Computed values

Within HISS, near-interface N vacancy in Al2O3/GaN(0001) (interface 2 (Al2O3 on N-polar GaN(000-1)), 0.9 Å into the GaN) (remark: one site in one model; includes a wider rearrangement of the stack; the defect moves or rebonds away from this site; an unsure charge correction; the same calculation in HSE06 missed its lab check) is found to have a thermodynamic charge-state transition energy (+3/+1) from the valence band top of GaN of 1.76 eV.
Within HSE06 on r²SCAN geometries, an O atom (bonded to 3 In; 3.28 Å from the defect) at an O vacancy holding one H (charge -1; as H on metal; the missing O was bonded to 1 In, 1 Ga and 1 Zn; nearest metals Ga at 1.6 Å, In at 1.9 Å, Zn at 1.9 Å, Ga at 3.2 Å and In at 3.5 Å) in a-InGaZnO4 (cooling rate 3 K/ps) (remark: such values missed their lab check; a learned potential made the glass; metals trap two of the electrons, and in HSE06 such forms are almost never as stable as charge +1; includes a lasting rearrangement of the glass) is found to have a ¹⁷O QCC (C_Q) of 4.79 MHz.
Within PBEsol (partly with r²SCAN force constants) + T-matrix, Se_C in 4H-silicon carbide [No. 186] (4H, hex. C lattice site, uncharged) (remark: not checked against measurements; from a small supercell, whose images affect the defect strongly) is found to have a lowest phonon scattering resonance frequency (sharp or broad) from phase-shift analysis of 4.5 THz.
Within PBEsol on rescaled r²SCAN geometries, cleavage through a sheet of Cr on Co sites in the (111) plane of cobalt disilicide (CoSi2) [No. 225] (fluorite-type structure, 2.05 Cr per nm² (1 per 4 primitive surface cells), charge-neutral cell, cleaved between atomic planes 1.53 Å apart, Si-terminated on both sides) (remark: not checked against measurements) is found to have a change in relaxed work of separation per Cr atom (bulk-to-surface segregation energy, negative if embrittling) of -0.40 eV, a change in relaxed work of separation ΔW_sep/W_sep,0 relative to the pure crystal of -3.8 % and a relaxed W_sep (total for the two surfaces) of 3.29 J/m².
An In atom (bonded to 6 O; 2.38 Å from the defect) at interstitial H (charge -1; as a hydroxyl; nearest metals In at 2.1 Å, In at 2.4 Å, In at 2.4 Å, In at 2.7 Å and In at 2.8 Å) in amorphous In-Ga oxide (In:Ga = 2:1) was studied in LAK on r²SCAN geometries (remark: such values missed their lab check, which had only other elements; a learned potential made the glass; the structure isn't a minimum in HSE06; it may ionize in a larger cell; metals trap two of the electrons, and in HSE06 such forms are almost never as stable as charge +1; the sign means little, as η is near 1), where its quadrupole coupling constant C_Q of ¹¹⁵In equals 154 MHz.
Within HSE06, Ag on Ti's site in rutile TiO2 [P42/mnm] (charge -2, spin 1/2, about C2h symmetry) is found to have a combined contribution of all silver atoms to the net spin magnetisation of 0.54 electrons, a combined contribution of all oxygen atoms to the net spin magnetisation of 0.42 electrons and a combined contribution of all titanium atoms to the net spin magnetisation of 0.04 electrons.
Fe on Ga's site next to Li on Ga's site in wurtzite GaN [P63mc] (in its lowest form at each charge) was studied in DD-r²SCAN (remark: the spin is unsure; not checked against measurements), where its minimum principal component of the elastic dipole tensor for q = 0 (positive = expansive) equals 2.1 eV, its intermediate principal elastic dipole component, charge 0 (sign convention: positive = expansive) equals 3.9 eV and its maximum eigenvalue of the elastic dipole tensor P_ij for q = 0 (positive = expansive) equals 6.3 eV.
Within r²SCAN with semicore states, an In atom (bonded to 6 O at 2.08 to 2.26 Å) in amorphous indium zinc oxide with an atomic In:Zn ratio of 1:1 (defect-free, melt-quenched sample 5) (remark: such values missed their lab check, which had only other elements; a learned potential made the glass) is found to have a quadrupole coupling constant C_Q of ¹¹⁵In of -203 MHz.
Se migration by the vacancy mechanism in C [Fd-3m] (path: the lowest for long-range travel, on C's site, paired with a vacancy of C, charge 0) was studied in PBEsol (remark: depends on the cell's size; a rival form or path lies close; the same calculation in r2SCAN missed its lab check), where its minimum eigenvalue of ΔP_ij = P_ij(saddle) − ⟨P_ij(ground state)⟩, averaged over orientations, P being the elastic dipole tensor (positive for expansion) equals -22.6 eV, its intermediate principal value of the saddle-point elastic dipole tensor relative to the orientation-averaged ground state (positive = expansive) equals 22.8 eV and its ΔP_max, largest principal elastic dipole of the transition state after subtracting the orientation-averaged ground-state dipole (positive for dilatation of the crystal) equals 37.3 eV.
Within r2SCAN, the v_Si-B_Si associate in zinc-blende Si0.5Ge0.5 (chemically ordered alloy, total spin moment of 2 μ_B in the -1 charge state and 1 μ_B in the -2 charge state) (remark: the spin is unsure; the pair isn't bound at some charges; such barriers missed their lab check, and real ones can be far lower) is found to have an E_b,n (classical, CC diagram, q = -1 before capture) of 0.14 eV, a Marcus-theory energy barrier to electron capture, initial charge -1 of 0.02 eV and a hole capture barrier from Marcus theory (initial charge state -2) of 0.56 eV.
Within HSE06, Si_i in α-tin monoxide is found to have a nearest-neighbour Si–O distance, charge state +2 of 1.74 Å.
Within DD-PBE0 on HSE06 geometries, Si_Y in C-type yttria (charge +2, spin 1/2, on the Y site with 6 O at a mean 2.28 Å, about C1 symmetry, nucleus: O with 1 Si at 1.68 Å and 3 Y at 2.53 to 2.79 Å, 2.92 Å from the atom with the most spin) is found to have a ¹⁷O Fermi contact term of -2.79 MHz, a ¹⁷O dipolar hyperfine coupling T (A∥ = a_iso + 2T) of -4.84 MHz, a C_Q(¹⁷O) of -4.05 MHz and an atomic spin population (Voronoi partitioning) of 0.025 electrons.
Within HSE06, Pt_Zr in monoclinic zirconium dioxide (charge +2, spin 1, about C1 symmetry, nucleus: O with 1 Pt at 1.93 Å and 2 Zr at 2.12 to 2.20 Å, 2.66 Å from the atom with the most spin) (remark: a lower, rearranged state exists) is found to have a ¹⁷O HFC principal value A_ii (lowest in magnitude) of 4.08 MHz, a ¹⁷O principal hyperfine coupling constant (middle by magnitude) of 5.25 MHz, a largest-magnitude principal value of the ¹⁷O hyperfine tensor of -23.1 MHz and a core-polarisation term of the isotropic ¹⁷O HFCC of 7.44 MHz.
self-trapped holes (a peroxide at charge +2) in amorphous Ga-Zn oxide (Ga:Zn = 1:5) (localized within a few Å of a VBM O site, initially with d(O–Ga) = 1.89 Å and d(O–Zn) = 2.02, 2.08, 2.16 Å) was studied in HSE06 (relaxed in HSE06) (remark: a learned potential made the glass; not checked against measurements, and a related check on crystals missed; one site in one model; includes a lasting rearrangement of the glass; a lower form of another sort isn't counted), where its (+2/+1) CTL below the CBM equals 0.64 eV, its (+1/0) CTL below the CBM equals 2.39 eV, its (+2/+1) CTL above the VBM equals 1.96 eV and its (+1/0) CTL above the VBM equals 0.20 eV.
Within LAK on r²SCAN geometries, Zn2SnO4 (P4122) with 6.25% of the O sites occupied by F (3.1×10²¹ cm⁻³) (periodic neutral doping, mixed 3 Zn / 1 Sn neighbour shell, cell fixed at the r2SCAN lattice of the undoped host, site symmetry 1, no SOC) (remark: not checked against measurements; another form is close in energy, and other methods may prefer it) is found to have a free-electron density normalized to the dopant density (n/N_dop) of 1.
Within DD-r²SCAN, the v_O-N_O associate in monoclinic gallium(III) oxide (O sites: CN = 4 to Ga, d_avg = 2.01 Å, and CN = 4 to Ga, d_avg = 2.01 Å, M = 1 μB (q = +2), 0 μB (q = +1), metastable at q = +2) is found to have a (+2/+1) CTL above the VBM of 1.87 eV and a (+2/+1) CTL below the CBM of 3.67 eV.
Within RPBE//rev-vdW-DF2, Cu(cyclo[CCHCHCHCH])(P(CH3)3) adsorbed on Al/Cu-terminated η2-CuAl(001) (axes b < c < a) (remark: the same calculation in rev-vdW-DF2 missed its lab check) is found to have a reaction energy to form it from solid copper and gaseous CH4, PH3 and H2 of 7.93 eV.
Within r²SCAN+rVV10//rev-vdW-DF2, the reaction Mo(N(CH3)2)3(NH)* → Mo(N(CH3)2)2(NH)* + N(CH3)2* on Mo/N-terminated β-Mo2N(001) (remark: this method puts whole depositions too far uphill) is found to have a Δ_rE for separately adsorbed species of -0.02 eV.
Au_i in ordered In0.25Al0.75P [No. 215] (ordered alloy, chemical potentials referenced to the elemental phases) was studied in r²SCAN with HSE06 band edges (remark: a lower state may be missing; not checked against measurements), where its formation energy (E_F = E_g/2) equals 2.29 eV and its q minimizing the formation energy E_f(q) at E_F = E_g/2 above the VBM equals 1 e.
Within ωB97M-V//ωB97X-D3(BJ), the gas-phase ion-pair formation e⁻ + SeMe(NEt2) → SeMe⁻ + NEt2⁺ (rearranged) + e⁻ (remark: not checked against measurements) is found to have a reaction threshold energy from thermochemistry at 0 K of 5.39 eV.
interstitial oxygen near the SiO2/Si(111) heterointerface (0.9 Å into the Si from interface 1, bonded to 2 Si at charge 0) was studied in HSE06 (remark: one site in one model; shallow levels aren't counted; the defect moves or rebonds away from this site), where its stable charge q for E_V ≤ E_F ≤ E_C of Si equals 0.00 e.
The etch step (*O)SiF2(CH3) + HF(g) + H2O(g) → *OH + H2O(g) + SiF3(CH3)(g) (HF breaking the last Si-O back bond, with H2O as the proton's relay) on (101) surface of α-cristobalite SiO2 with a single-silanol density of 4.9 nm⁻² (lateral cell size: 1.63 nm²) was studied in r²SCAN+rVV10 (remark: not checked against measurements), where its energy change on co-adsorbing the two unreacted molecules (negative means bound) equals -1.44 eV, its reaction energy ΔE_r (free reactants → free products) equals -0.04 eV, its reaction energy before product desorption (relative to isolated reactants) equals -1.14 eV and its energy change on desorption of both gaseous product molecules equals 1.10 eV.
Within r2SCAN, a free-standing 4.12 nm thick (001) film of NbAs [I41md] (28 atomic layers, unlike faces with the top one Nb-terminated, 300 K, current along the less conductive in-plane <100> axis) (remark: not checked against measurements; magnetic here, unlike the bulk, perhaps spuriously; very sensitive to the Fermi level) is found to have a ballistic conductance per unit width at E − E_F = -0.2 eV of 13.6 G₀/nm, a ballistic conductance per unit width at E − E_F = -0.1 eV of 10.9 G₀/nm, a ballistic conductance per unit width at E − E_F = +0.1 eV of 6.09 G₀/nm and a ballistic conductance per unit width at E − E_F = +0.2 eV of 8.65 G₀/nm.
Within r²SCAN molecular dynamics, one impact of a neutral 35 eV Ar atom on free monolayer of h-BN (incident along the normal, aimed at a point 0.1 Å from the highest B atom, on a line that passes 0.10 Å from B at the top and 1.38 Å from N at the top, slab at 0 K) (remark: not checked against measurements; one trajectory, not a mean) is found to have a kinetic energy of the scattered Ar of 1.10 eV, an E_f/E_i of the scattered Ar of 3.1 %, a final polar angle of the scattered Ar atom relative to the surface normal of 2 ° and a scattering angle θ of reflected argon (from the direction of incidence) of 178 °.
Those unreacted N-H bonds that were held in place (15 per cell) around the step Mo(CO)6 → Mo(CO)5* + CO on β-Si3N4(0001) with 6.0 NH2 and 6.0 NH per nm² (1.5 nm² cell) was studied in finite-field PBEsol (remark: not checked against measurements; the product may have lower forms; each bond is taken as a local mode), where its total integrated IR intensity of their stretching bands after the step (out-of-plane polarization) equals 148 km/mol.
Within HSE06, Pt_Si–H complex near the interface of HfO2/SiO2 on Si0.75Ge0.25(001) strained to Si (distance into Si0.75Ge0.25 from interface 1: 3.1 Å (upper (001) face of Si0.75Ge0.25, SiO2 overlayer)) (remark: one site in one model; not checked against measurements) is found to have a thermodynamic charge-state transition energy (0/-1) from the valence band top of Si0.75Ge0.25 of 0.21 eV.
A Zn atom (neighbours O at 1.83, 1.92 and 1.93 Å; nearest metal Zn at 2.78 Å; 2.28 Å from the defect) at an O vacancy (charge +2; the missing O was bonded to 1 In and 3 Zn; nearest metals Zn at 2.3 Å, In at 2.4 Å, Zn at 2.8 Å, Zn at 2.9 Å and Zn at 3.0 Å) in amorphous indium zinc oxide with an atomic In:Zn ratio of 1:2 was studied in HSE06 ΔSCF on r²SCAN geometries (remark: not checked against measurements; a learned potential made the glass; without the cell's charged background, about 0.2 eV higher per unit of positive charge), where its Zn 2p BE shift vs. mean Zn BE of the defect-free film equals 0.97 eV.
The reaction La(acnac)2* + Hacnac(g) → La(acnac)3* + H* (on O) (acnac = 4-iminopent-2-en-2-olate) at a top La atom (originally bonded to 6 O) on clean (0001)-oriented surface of La2O3 in the hexagonal phase (in-plane supercell area: 1.20 nm2) was studied in ωB97M-V//r²SCAN+rVV10 (remark: not checked against measurements; a state may be metastable; crowded by its periodic images), where its reaction energy of the ligand's uptake equals -1.56 eV.
Within r²SCAN+rVV10, the reaction S-S + NH3 → S-NH2 + H-S of one molecule with one S-S bond in amorphous GeS2 (at one 2.06 Å bond picked as typical, with the attacked S bonded to 1 S and 1 Ge, and the leaving S to 1 S and 1 Ge at an angle of 94° to the bond) (remark: not checked against measurements; a learned potential made the glass; other bonds change too; includes a lasting rearrangement of the glass) is found to have an E(pre-reaction complex) − E(empty glass) − E(free molecule) of -0.33 eV.
An O atom (bonded to 1 In, 1 Ga and 1 Zn; 2.70 Å from the defect) at an O vacancy holding two H (charge 0; as two H on metals; the missing O was bonded to 1 In, 1 Ga and 2 Zn; nearest metals Ga at 1.8 Å, Zn at 2.1 Å, In at 2.4 Å, Zn at 2.6 Å and Ga at 3.3 Å) in amorphous multicomponent oxide with In, Ga and Zn cations in a mole ratio of 1:1:4 was studied in HSE06 on r²SCAN geometries (remark: such values missed their lab check; a learned potential made the glass), where its ¹⁷O QCC (C_Q) equals 4.34 MHz.
A free-standing 0.65 nm thick (0001) film of osmium (Os) [No. 194] (3 atomic planes, ordered array of 7.7 O adatoms per nm² on the upper surface, at 300 K, current flow in the [1-100] direction) was studied in r2SCAN (remark: not checked against measurements), where its ballistic conductance normalised to width equals 8.84 G₀/nm, its area-specific ballistic conductance G_bal/A equals 1.06 ×10¹⁵ S/m², its ballistic conductance per area normalized to the bulk value equals 0.941, its bulk-normalized conductivity (CRTA, same τ as bulk) equals 0.653 and its G_bal/G_bal,clean along the same crystal direction equals 0.729.
solid Re(C13H19)(CO)2 (C13H19 has SMILES C=CCCc1c(C)c(C)c(C)[c-]1C) (P21/c molecular crystal with 4 formula units in the primitive unit cell) was studied in r²SCAN+rVV10//rev-vdW-DF2 (remark: the same calculation in rev-vdW-DF2 missed its lab check on differences between like compounds), where its magnitude of the static lattice energy (vibrations neglected) equals 126.7 kJ/mol and its estimated sublimation enthalpy ΔH_sub at 298 K (static ΔE_sub − 2RT) equals 121.7 kJ/mol.